First-principles data

crystal	symmetry	case	method	remark	result	measured
Mg2PdAl	P63/mmc	(0001) surface, 12.9 Å film	EAM (force field)	-	surface energy 0.46 J/m²	-
orthorhombic Rh4 Ru1 V3	Amm2	$\mathrm{Ti_{V}}$ defect (site 1 of 3), 1 in 12	HSE06	doubtful: the cells may be in different spin or electronic states, so their differences needn't come from the stated change	substitution energy -3.18 eV	-
B1 indium(III) nitride	-	-	HSE06	-	bulk modulus 193 GPa	bulk modulus = 163 GPa (rock-salt, high-pressure phase, zero-pressure value, energy-dispersive XRD)
trigonal S6 Sn1 Ti1 Zr1	P3m1	$\mathrm{Sc_{Ti}}$ defect, 1 in 4	HSE06+D3(BJ)	-	calculated gap between filled and empty levels 0.000 eV	-
(11$\bar{2}$0)-oriented trigonal O6 Ta2 V1 surface	P$\bar{3}$1m	7.7 Å film	PBEsol+DMFT	-	calculated band gap 1.16 eV	-
TaSi3C4	Amm2	neutral Ta vacancy, 32-atom cell	GGA-PBEsol	-	density of states within about 0.4 eV of the Fermi level 0.100 states/eV per atom	-
cubic Hf1 V4 Zr1	F$\bar{4}$3m	$\mathrm{Vac_{V}}$ (q = 0) defect, 24-atom cell, from the pure elements	HSE06	doubtful: it includes the strain energy of another functional's geometry	formation energy 1.78 eV	-
tetragonal Au1 Cu1 In2 Te4	I$\bar{4}$2m	$\mathrm{Hg_{Au}}$ defect, 1 in 5	revTPSS	doubtful: it includes the strain energy of another functional's geometry	substitution energy -0.08 eV	-